Simulation summary

- AgSbSO2F6(0 1 0) surface in P2_1/c, monoclinic, outermost layer O (out of SO), subsurface F, O, S (out of SO), 2 F, Ag (out of AgSb), Sb (out of AgSb), 2 F, O (out of SO), F, F, F, O, S (out of SO) and 2 F: r²SCAN out-of-plane displacement of outer oxygen atoms (positive away from the slab centre) 0.76 angstrom
- BiCo2BP2O10 in P21/m, (011) surface, ending in O over O, O and P: r²SCAN+U out-of-plane displacement of outer oxygen atoms (positive away from the slab centre) -0.03 angstrom
- ScCo3C(1 1 0) surface in Pm-3m, cubic, outermost layer a half layer of Co, subsurface ScCoC: r²SCAN out-of-plane displacement of outer cobalt atoms (positive away from the slab centre) -0.19 angstrom
- LaAgTiO4(1 0 0) surface in P4/nmm, tetragonal, outermost layer LaAgTiO4, subsurface LaAgTiO4: r²SCAN out-of-plane displacement of outer silver atoms (positive away from the slab centre) -0.77 angstrom, out-of-plane displacement of outer lanthanum atoms (positive away from the slab centre) -0.14 angstrom, out-of-plane displacement of outer titanium atoms (positive away from the slab centre) 0.01 angstrom
- Mg5Rh2(10-10) surface in P6_3/mmc, hexagonal, outermost layer a half layer of Mg, subsurface Mg: r²SCAN out-of-plane displacement of outer magnesium atoms (positive away from the slab centre) 0.07 angstrom
- MgIn2F4(1 0 0) surface in C2/c, monoclinic, outermost layer In, subsurface F: r²SCAN out-of-plane displacement of outer indium atoms (positive away from the slab centre) 0.19 angstrom
- MnP2O7(0 1 0) surface in P2_1/c, monoclinic, outermost layer O, subsurface O: r²SCAN+U out-of-plane displacement of outer oxygen atoms (positive away from the slab centre) 0.34 angstrom
- ScPdZn(0 0 1) surface in Cmcm, orthorhombic, outermost layer a half layer of Zn, subsurface ScPd: r²SCAN out-of-plane displacement of outer zinc atoms (positive away from the slab centre) -0.22 angstrom
- NbMn2 in P63/mmc, (10-11) surface, ending in half a plane of Mn over 2 Mn: r²SCAN out-of-plane displacement of outer manganese atoms (positive away from the slab centre) -0.12 angstrom
- half-Heusler TaRuSb(1 0 0) surface, outermost layer a half layer of Ru, subsurface TaSb: r²SCAN out-of-plane displacement of outer ruthenium atoms (positive away from the slab centre) -0.33 angstrom
- Sr2RhIrO6(0 1 0) surface in C2/m, monoclinic, outermost layer Sr2RhIrO6, subsurface Sr2RhIrO6: r²SCAN out-of-plane displacement of outer strontium atoms (positive away from the slab centre) 0.18 angstrom, out-of-plane displacement of outer rhodium atoms (positive away from the slab centre) -0.12 angstrom, out-of-plane displacement of outer iridium atoms (positive away from the slab centre) -0.09 angstrom
- monoclinic MnSb2S4(1 0 -2) surface, outermost layer Sb, subsurface S, S, S and S: r²SCAN+rVV10 out-of-plane displacement of outer antimony atoms (positive away from the slab centre) -0.07 angstrom
- Ca2Pd2Si(1 0 0) surface in Fdd2, orthorhombic, outermost layer a half layer of Si, subsurface Ca: r²SCAN out-of-plane displacement of outer silicon atoms (positive away from the slab centre) -0.42 angstrom
- cubic perovskite SrNbO3(2 1 0) surface in Pm-3m, cubic, outermost layer a half layer of SrO, subsurface NbO2: r²SCAN out-of-plane displacement of outer strontium atoms (positive away from the slab centre) -0.18 angstrom, out-of-plane displacement of outer oxygen atoms (positive away from the slab centre) -0.20 angstrom
- Zr8C3N2(1 1 0) surface in C2/m, monoclinic, outermost layer 2 Zr, subsurface CN: r²SCAN out-of-plane displacement of outer zirconium atoms (positive away from the slab centre) -0.12 angstrom
- Y2MnSe4(1 1 0) surface in Fd-3m, cubic, outermost layer a half layer of YSe2, subsurface YMnSe2: r²SCAN+rVV10 out-of-plane displacement of outer yttrium atoms (positive away from the slab centre) -0.41 angstrom